Computed values

[r2SCAN] AgCLa₂ in Cmcm, no. 63: elastic constant (C44) = 19.0 GPa, elastic constant (C55) = 24.4 GPa, elastic constant (C66) = 17.1 GPa
[r2SCAN] AgCa₂O₈Rh₃ in R3m, no. 160: elastic constant (C11) = 210 GPa, elastic constant (C12) = 110 GPa, elastic constant (C13) = 103 GPa, elastic constant (C33) = 208 GPa, elastic constant (C44) = 23.4 GPa, elastic constant (C14) = 10.2 GPa
[r2SCAN] Cu₂InSSe₂ in Cc, no. 9: elastic constant (C11) = 107 GPa, elastic constant (C12) = 53.8 GPa, elastic constant (C13) = 47.3 GPa, elastic constant (C22) = 103 GPa, elastic constant (C23) = 51.8 GPa, elastic constant (C33) = 110 GPa
[r²SCAN+U] BaCoTaO5 in C2/c (remark: elastically unstable): elastic constant (C46) = 22.6 GPa
[r2SCAN] KC3O5N4H in P-1: elastic constant (C24) = -1.8 GPa, elastic constant (C25) = -1.1 GPa, elastic constant (C26) = 2.0 GPa, elastic constant (C34) = 0.4 GPa, elastic constant (C35) = 2.7 GPa, elastic constant (C36) = 1.5 GPa
[r2SCAN] Tb3Zn11 in Immm: elastic constant (C11) = 167 GPa, elastic constant (C12) = 73.1 GPa, elastic constant (C13) = 26.2 GPa, elastic constant (C22) = 111 GPa, elastic constant (C23) = 68.8 GPa, elastic constant (C33) = 155 GPa
[r2SCAN] CrB-type scandium monosilicide: elastic constant (C44) = 51.6 GPa, elastic constant (C55) = 117 GPa, elastic constant (C66) = 65.9 GPa
[r2SCAN] Fe₄Si in I4/m, no. 87 (remark: elastically unstable): elastic constant (C16) = -92.7 GPa
[r2SCAN] HfGa2Al8 in Immm: elastic constant (C44) = 27.1 GPa, elastic constant (C55) = 53.8 GPa, elastic constant (C66) = 54.1 GPa
[r2SCAN] AuO₆Sc₃ in P1̄, no. 2: elastic constant (C11) = 284 GPa, elastic constant (C12) = 110 GPa, elastic constant (C13) = 133 GPa, elastic constant (C22) = 410 GPa, elastic constant (C23) = 129 GPa, elastic constant (C33) = 244 GPa
[r²SCAN+U] CeCrO₈P₂ in P3̄, no. 147: elastic constant (C15) = -2.6 GPa
[r2SCAN] Ga₂LaNi₄Zr in P6̄m2, no. 187: elastic constant (C11) = 192 GPa, elastic constant (C12) = 116 GPa, elastic constant (C13) = 75.8 GPa, elastic constant (C33) = 149 GPa, elastic constant (C44) = 26.7 GPa